DFT results

## hydroxylated rutile-phase SnO₂(110) with 4.7 on-top OH and 4.7 bridging OH per square nanometre, C atom (in C2H5Ga; bonded to 2 H, C and Ga) of the adsorbed product of the step O-H* + O-GaEt2* → (O)2GaEt* + C2H6 (earlier: GaEt3 binds at O-H and loses Et as C2H6), coverage 0.78 × 10¹⁴ cm⁻²
r2SCAN+rVV10 results
remark: the product may have lower forms
d(C–H): 1.09 angstrom
C–C bond length: 1.53 angstrom
d(C–Ga): 1.96 angstrom
z coordinate relative to the highest non-hydrogen atom of the slab without adsorbate: 2.1 angstrom

## Ru(10-10) with 1.1 Cl per nm² on its terrace, etch step *RuO2 + *Cl → RuO2Cl(g) (the Ru is an adatom, and takes Cl from the terrace), 0.92 nm² cell
r2SCAN+rVV10 results
remark: not checked against measurements; r2SCAN+rVV10's magnetism here may be an artefact
reaction energy to the adsorbed products, before desorption: 0.47 eV